Simulation summary

We ran HSE06 ΔSCF on r2SCAN+rVV10 geometries on a C atom (in CH3Cl3MoO; bonded to 3 H and O) of the adsorbed product of the step O-MoCl4* + MeOH → O-MoCl3(OMe)* + HCl (earlier: MoCl5 binds at O-H and loses Cl as HCl) on α-cristobalite SiO2(101) with 4.9 single silanols per nm² (coverage 0.61 per nm²) (remark: its lab check passed, but had no case like this; the product may have lower forms) and found that its core-level C 1s binding energy (from the vacuum level of the adsorbate-free surface, calibrated to one measured line) is 292.48 eV.